Crystal & Symmetry & Case & Method & Remark & Result \\
\hline
amorphous In-Ga-Zn-O (In:Ga:Zn = 3:1:1) & - & In atom (bonded to 5 O; 3.11 Å from the defect) at interstitial H (charge +1; as a hydroxyl; nearest metals Zn at 2.4 Å, In at 2.6 Å, Ga at 2.7 Å, In at 3.1 Å and In at 3.1 Å) & r2SCAN & such values missed their lab check, which had only other elements; a learned potential made the glass & nuclear quadrupole interaction constant C_Q(¹¹⁵In) 283 MHz; EFG tensor asymmetry 0.79 \\
bare amorphous InGaZnO4 & - & Si atom (bonded to 3 Cl and Si, and to O of the surface) of intact adsorbed Si2Cl6, coverage 0.86 per nm² & PBEsol ΔSCF on r2SCAN+rVV10 geometries & its lab check passed, but had no case like this; one small patch, and a learned potential made the glass; at best metastable, as a reacted form is lower & Si 2p3/2 core-level binding energy (CLBE, from the surface's pre-adsorption vacuum level, aligned to one measured peak) 108.40 eV \\
cyclo[C(CH$_2$CH$_3$)(SiH$_3$)CHCHCHCH] ring on the Ru/Si termination of CsCl-type RuSi(110) & - & - & rev-vdW-DF2 & this method missed its lab check on binding energies & harmonic free energy of adsorption at 10 Pa and 200 °C -0.98 eV; harmonic free energy of adsorption at 10 Pa and 300 °C -0.65 eV; harmonic free energy of adsorption at 10 Pa and 400 °C -0.34 eV \\
fluorinated α-Al2O3(0001), with 15.3 bridging F per nm² & - & recoil ejection of O from the surface, individual trajectory of oxygen recoiling perpendicularly outward from 2.07 Å below the slab's highest atom, initial kinetic energy 23.24 eV, 4 O–Al bonds to the surface, 0 K, 1.37 nm² cell & r2SCAN molecular dynamics & - & potential energy gained by the system at time 58.33 fs 18.05 eV; potential energy gained by the system at time 73.47 fs 18.75 eV; potential energy gained by the system at time 91.91 fs 18.47 eV; potential energy gained by the system at time 106.66 fs 18.62 eV \\
amorphous In-Ga-Zn-O (In:Ga:Zn = 1:3:6) & - & Zn atom (bonded to 3 O and 1 H; to 4 O without the defect; 1.70 Å from the defect) at interstitial H (charge -1; as H on metal; nearest metals Zn at 1.7 Å, Zn at 1.7 Å, Ga at 2.6 Å, Zn at 2.7 Å and Ga at 3.0 Å) & r2SCAN & such values missed their lab check; a learned potential made the glass; usually not the lowest form at this charge; the sign means little, as η is near 1 & ⁶⁷Zn quadrupolar coupling constant C_Q -18.8 MHz; EFG tensor asymmetry 0.90 \\
Cu substituting for Al at the Σ3 (112)[1-10] symmetric tilt grain boundary in CsCl-type NiAl & - & 1.24 solute atoms per nm² & LAK + Landauer transport & the same calculation in r2SCAN missed its lab check on pure metals' clean boundaries; may not be converged & Δγ$_{GB}$ (specific resistance change from the clean GB) 0.021 fΩ m²; Sharvin-corrected specific resistance 0.327 fΩ m²; mean electron reflection probability 25.5 %; Landauer conductance per unit area 0.7795 ×10¹⁵ S/m² \\
gas-phase ion-pair formation e⁻ + CF3CH=CF2 → CF3CHCF⁺ (rearranged) + F⁻ + e⁻ & - & parent molecule: 1,1,3,3,3-pentafluoropropene & r2SCAN-D4//ωB97X-D3(BJ) & not checked against measurements & thermochemical reaction threshold ΔE(0 K) 8.96 eV \\
V_O in amorphous In-Ga-Zn-O (In:Ga:Zn = 2:1:1 at. ratio) & - & 3-site average, 2 In + 2 Zn around O & HSE06 & a learned potential made the glass; probably too shallow; leaves out levels buried in the valence band; some of its traps are shallow in r2SCAN, and may ionise in a larger cell & ε$_{def}$ − E$_{CBM}$ (occupied Kohn-Sham level), q = 0 -1.30 eV \\
a free-standing (001) film of 6 cation layers cut from polar orthorhombic (Pca21) HfO2 & - & polar axis c, with 2 × (O added as a peroxide) on each face per 26 Å² cell, faces named by its polarization as cut & r2SCAN+rVV10 & not checked against measurements; the film left that phase as it relaxed, and what it became depends on the search & mean d(M–O_3c) at the P⁺ surface 2.04 Å; mean Bader charge of 3-coordinate oxygen at the positively polarised face -1.27 e; mean d(M–O_4c) at the P⁺ surface 2.23 Å; mean Bader charge of 4-coordinate oxygen at the positively polarised face -1.36 e; mean bond length of peroxide O bound to 1 cation (at the polarization's positive face) 2.01 Å; mean Bader charge of peroxide O bound to 1 cation (at the polarization's positive face) -0.52 e \\
NH$_3$ adsorbate on bixbyite In$_2$O$_3$(111) bearing 3.4 bridging F per nm² from fluorination & - & molecularly adsorbed at 0.56 per nm² & ωB97M-V//r2SCAN+rVV10 & not checked against measurements & adsorption energy E$_{ads}$ (negative = exothermic) -1.30 eV \\
wurtzite Al0.67Sc0.33N with Ge on 12.5% of the cation sites and compensating vacancies on 4.17% of the cation sites & - & stress-free, one quasi-random Al24Sc16Ge6N48 cell & r2SCAN+rVV10 & - & density 3.683 g/cc; effective polar phonon frequency perpendicular to c 584 cm-1; effective polar phonon frequency for E ∥ c 481 cm-1 \\
Ti$_2$CN & I4$_1$/amd & Si diffusing interstitially, ordered alloy & r2SCAN & not checked against measurements & energy barrier for migration parallel to [100] 1.44 eV; 3D migration barrier 2.62 eV; E$_{sol}$ of Si at the highest saddle point (μ_Si = E$_{bulk}$) 8.53 eV \\
gaseous MoF4 & - & - & ωB97M-V//PBE0-D3(BJ) & - & triplet → BS singlet spin-state energy ΔE 34.7 kJ mol⁻¹ \\
wurtzite beryllium oxide & - & B$_\text{i}$ center & HSE06 & a lower state may be missing; the host's gap may be too narrow; this method missed its lab check & (+/0) CTL above the VBM 5.37 eV; (+/0) CTL below the CBM 4.19 eV; (0/−) CTL above the VBM 6.65 eV; (0/−) CTL below the CBM 2.92 eV; (−/3−) CTL above the VBM 7.38 eV; (−/3−) CTL below the CBM 2.18 eV \\
gaseous Co(NH2)(chd) & - & name: amido(1,3-cyclohexadiene)cobalt & B2GP-PLYP-D3(BJ)//ωB97X-D3(BJ) & not checked against measurements; a ground state's spin is unsure; spin-contaminated & IE_v 6.90 eV; ionization energy (adiabatic) 6.32 eV; vertical electron affinity (VEA) 0.77 eV; adiabatic EA 0.65 eV \\
polar Pca2₁ HfO$_2$ containing Al on 12.5% of cation sites together with compensating O-site vacancies on 3.12% of O sites & - & biaxially strained (+2%) (001) film, one Hf$_{28}$Al$_4$O$_{62}$ special quasi-random supercell, monodomain state, direction 1 the long axis and direction 3 the polar axis, with P measured from fluorite & PBEsol & not checked against measurements; a more distorted form of the stress-free polar phase is lower & substrate-clamped piezoelectric constant d$_{33}$,f in the out-of-plane direction -10.03 pm/V \\